{"compound": "MoF6 adsorbed on bare bixbyite In2O3(111)", "system": "coverage 0.56 per nm², intact", "method": "r²SCAN+rVV10", "remark": "partly dissociated, with a bond stretched by over 18%; at best metastable, as a reacted form is lower in r2SCAN+rVV10; a bond of the surface opens", "substrate deformation energy E_def,sub [eV]": 1.97, "energy cost of distorting the adsorbate from its free geometry to its adsorbed geometry [eV]": 4.29, "interaction energy of adsorbate and substrate frozen in their adsorbed geometries [eV]": -8.39, "nonlocal correlation contribution to the adsorption energy (dispersion) [eV]": -0.40}
{"compound": "hydroxylated wurtzite ZnO(0001), with 5.6 bridging OH per nm²", "system": "surface O atom (bonded to H and Zn, and to In of the adsorbate; donating an H bond to O; 0.6 Å above the adsorbate-free surface's top heavy atom) beside the adsorbed product of the step O-H* + In(NMe2)3 → O-In(NMe2)2* + HNMe2, coverage 0.92 per nm²", "method": "r²SCAN on r²SCAN+rVV10 geometries", "remark": "the slab has an unscreened polarization field; the product may have lower forms", "Bader charge on O in the ground state [e]": -1.33, "Bader charge of O with the core hole (hole charge included) [e]": -0.88}
{"compound": "HfZrO4", "space_group": "Pc", "system": "C on O's site next to Y on Zr's site, polar orthorhombic phase, Hf and Zr in alternate (001) planes, charge 0, spin 1/2, on the O site with 2 Hf and 1 Zr at a mean 2.11 Å, about C1 symmetry, nucleus: Zr with 7 O at 2.00 to 2.27 Å and 1 C at 2.73 Å, 2.73 Å from the atom with the most spin", "method": "DD-PBE0 on HSE06 geometries", "remark": "this charge is never the stable one; the isotropic part is numerically unsure by about 3 MHz; the isotropic part lacks core polarization", "isotropic hyperfine parameter a for zirconium-91 [MHz]": 4.79}
{"compound": "o-hafnium(IV) oxide", "space_group": "Pca2₁", "system": "scandium–nitrogen complex (Sc_Hf–N_O), charge +3, spin 1/2, on the O site with 3 Hf at a mean 2.10 Å, about C1 symmetry, nucleus: Sc with 6 O at 1.96 to 2.27 Å and 1 N at 2.29 Å, part of the defect, 2.29 Å from the atom with the most spin", "method": "DD-PBE0 on HSE06 geometries", "remark": "transition-metal guests' couplings missed their lab check; the electron may be partly the host's own", "isotropic ⁴⁵Sc hyperfine coupling constant A_iso [MHz]": -18.4, "axial ⁴⁵Sc HFC parameter b (A_∥ = A_iso + 2b) [MHz]": 3.57}